Computed values

Formula	Space group	Functional	Number of 4p electrons per rubidium atom in filled states	Barycentre of the filled part of the Rb 4p band referenced to the valence band edge Ev [eV]	Number of 3p electrons per potassium atom in filled states	Barycentre of the filled part of the K 3p band referenced to the valence band edge Ev [eV]	Number of 4d electrons per cadmium atom in filled states	Barycentre of the filled part of the Cd 4d band referenced to the valence band edge Ev [eV]
ordered Rb0.5K0.5CdCl3	Cmcm	r2SCAN+rVV10	6.0	-8.44	6.0	-11.42	10	-6.55